Crystal; System; Functional; Remark; Electric quadrupole interaction constant C_Q(⁶⁷Zn) [MHz]; EFG asymmetry parameter η
amorphous In-Ga-Zn oxide (In:Ga:Zn = 1:3:6); "Zn atom (neighbours O at 1.94, 2.00 and 2.03 Å; H at 1.67 Å; nearest metal Zn at 2.75 Å; 1.67 Å from the defect) at an O vacancy holding one H (charge +1; as H on metal; the missing O was bonded to 1 Ga and 3 Zn; nearest metals Zn at 1.8 Å, Zn at 1.9 Å, Zn at 2.3 Å, Ga at 2.8 Å and Zn at 3.3 Å)"; HSE06 on r²SCAN geometries; "such values missed their lab check; a learned potential made the glass"; 18.9; 0.63